HISS run on AsBK3P [Cc, No. 9] (remark: doubtful: it includes the strain energy of another functional's geometry) finished: ΔH_mix relative to K3BP2 (C2/c) and K3BAs2 (C2/c) = -0.412 meV/atom